{"formula": "W5TiNi2", "sg": "P-4m2", "xc": "HSE", "volume [Å3/atom]": 14.5}
{"formula": "cubic Ru₆CoAl", "sg": "Pm3̄", "xc": "PBEsol+DMFT", "largest local d moment surviving at long times in the paramagnet [μB]": 0.734, "maximum equal-time d-shell moment [μB]": 1.628, "QP mass enhancement": 1.498}
{"formula": "orthorhombic HgMgSeTe", "sg": "Pmn2₁", "xc": "SevenNet-l3i5 (machine-learned potential)", "remark": "without LO-TO splitting", "highest phonon wavenumber at q = 0 (without LO–TO splitting) [cm^-1]": 266}
{"formula": "tetragonal RuNi₂Si₂", "sg": "I4/mmm", "xc": "r²SCAN", "heat of formation [eV atom⁻¹]": -0.24}
{"formula": "rhombohedral HgTlAsSe", "sg": "R3m", "xc": "PET-OMAD-S (machine-learned potential)", "volume [Å3/atom]": 29.6}
{"formula": "rhombohedral Al₇P₂BiSb₄", "sg": "R3m", "xc": "PET-OMat-S (machine-learned potential)", "heat of formation [eV atom⁻¹]": -0.17}
{"formula": "trigonal Mg₄SnSiO₈", "sg": "P3m1", "xc": "r²SCAN", "volume [Å3/atom]": 11.2}
{"formula": "cubic NbSi", "sg": "F4̄3m", "xc": "rSCAN", "remark": "doubtful: it includes the strain energy of another functional's geometry", "heat of formation [eV atom⁻¹]": 0.87}
{"formula": "orthorhombic YLuAu₆", "sg": "Pmm2", "case": "-0.75% uniaxial strain along [001]", "xc": "r²SCAN-L", "average DOS within approximately ±0.2 eV of the Fermi level [states/eV per atom]": 0.334}
{"formula": "AgCd2InSe4", "sg": "Cm", "xc": "HSE", "remark": "doubtful: it includes the strain energy of another functional's geometry", "heat of formation [eV atom⁻¹]": -0.63}
{"formula": "CrHfCN", "sg": "Fdd2", "xc": "GGA-PBEsol", "remark": "doubtful: it relaxed to a cell whose proportions differ from the given one's by over 8%", "average DOS within approximately ±0.4 eV of the Fermi level [states/eV per atom]": 0.474, "degree of spin polarisation around E_F [%]": 44.77, "largest local magnetic moment (spin contribution) [μB]": 2.030, "configurational energy (I4̄m2 ordering taken as zero) [meV per atom]": -4.180}
{"formula": "hexagonal ReNb₂WSe₈", "sg": "P6̄m2", "xc": "HSE", "remark": "doubtful: it includes the strain energy of another functional's geometry", "heat of formation [eV atom⁻¹]": -0.68}
{"formula": "C7H6N4O", "sg": "P-1", "xc": "r²SCAN+D3(BJ)", "calculated bandgap energy [eV]": 2.17}
{"formula": "tetragonal MnPd", "sg": "P4/mmm", "case": "+2% biaxial strain in the (001) plane", "observed": "unstrained MnPd (CuAuI type, P4/mmm): ordered moment 4.4 μB (for Mn, 298 K, neutron diffraction)", "xc": "PBEsol+SOC", "remark": "not the ground state", "largest local magnetic moment (spin contribution) [μB]": 3.877, "magnitude of the largest atomic orbital magnetic moment [μB]": 0.029}
{"formula": "NaGaTe2", "sg": "P-4m2", "case": "-1% biaxial strain in the (001) plane", "xc": "GGA-PBEsol", "median of the optical transition energies [eV]": 4.106, "E_strained − E_unstrained [meV per atom]": 1.209, "mean in-plane stress σ_∥ (positive = tensile) [GPa]": -0.507}
{"formula": "rhombohedral AgAu₃Bi₄O₈", "sg": "R3̄m", "xc": "GW (G0W0@r²SCAN)", "calculated bandgap energy [eV]": 1.27}